Simulation summary

Task: estimate the HSE06 result for Tl2BaS2 [R-3m].
Answer: calculated E_gap 2.27 eV

Q: What does r2SCAN+U give for K3CoO4 [I-42m]?
A: The volume per atom is 18.0 Å3/atom.

Q: What does r²SCAN give for MnFe7 [R-3m]?
A: The net magnetization is 2.78 μB per atom.

Task: estimate the r²SCAN result for BaAu2O4 [I41/a].
Answer: shear elastic modulus 34 GPa and Young's modulus E 92 GPa

Q: What does r²SCAN give for K2TcH9 [P-62m]?
A: The piezoelectric d coefficient for hydrostatic loading is 0.0 pC/N, the largest shear component of the piezoelectric tensor d_ij is 18.2 pC/N and the k²_max (thickness-shear mode) is 4.2 %.

Task: estimate the r2SCAN, from the Fermi surface result for Lu2NBr2 [R-3m].
Answer: average plasma frequency ω_p 3.37 eV

Task: estimate the rev-vdW-DF2 result for InCl3 [C2/m].
Answer: net magnetization 0.00 μB per atom

Q: What does r2SCAN+rVV10 give for Rb2AgCeCl6 [Fm-3m]?
A: The mass per unit volume is 3.36 g/cm3, the signed distance to the hull of all other phases (positive above) is 79 meV atom⁻¹ and the energy of cohesion is 3.82 eV per atom.